DFT results

| Crystal | Space group | System | Method | Remark | Result | lab value |
|---|---|---|---|---|---|---|
| scheelite SrWO4 | I41/a | - | r2SCAN | - | elastic stiffness constant C44 34.85 GPa; highest Γ-point phonon frequency of the simulation cell 929.9 1/cm; VRH Poisson's ratio 0.293; aggregate compressional wave velocity VP 4.394 km/s; transverse wave speed cT in a polycrystalline solid 2.377 km/s; ΘD (elastic) 322.0 K | - |
| Al2ZnHf | Cmmm | - | HSE03+SOC | - | N(E) within ~0.4 eV of EF 0.238 states/eV per atom | - |
| MgSc3N | Pm-3m | - | LDA | - | formation energy per atom -0.98 eV atom⁻¹ | - |
| Mg3SSe2 | Immm | - | r2SCAN | - | formation energy per atom -1.53 eV atom⁻¹ | - |
| SnCrO2 | P63/mmc | - | HISS | without LO-TO splitting | highest Γ-point phonon frequency 635 1/cm | - |
| alpha-tin(II) sulfide | Pnma | at 4.5 GPa | LDA | - | computed minimum direct band gap 0.584 eV | SnS (orthorhombic, Pnma) at ambient pressure: smallest direct gap = 1.3 eV (approximate) |
| VCo | P21/m | - | PBEsol | without LO-TO splitting | highest Γ-point phonon frequency 312 1/cm | - |
| AuScO2 | R-3m | - | BEEF-vdW | - | average electron effective mass 0.62 m₀ | - |
| NaCuHgSnSe4 | I-4 | +1.2% biaxial strain in the (110) plane | PBEsol | without LO-TO splitting | highest Γ-point phonon frequency 219 1/cm | - |
| ZnRh3La2 | R-3m | - | PET-MAD-S 1.6 (machine-learned potential) | - | elastic stiffness constant C44 21.94 GPa; VRH Poisson's ratio 0.363; aggregate compressional wave velocity VP 4.012 km/s; transverse wave speed cT in a polycrystalline solid 1.861 km/s; ΘD (elastic) 234.2 K | - |
| AgPtLa2 | P4/mmm | - | HSE06 | - | computed band-gap energy 0.00 eV | - |
| InBiSb2S6 | Cm | at 8 GPa | HSE06+D3(BJ) | - | lowest q = 0 optical phonon frequency ν_opt (minus sign if imaginary) 61.70 1/cm | - |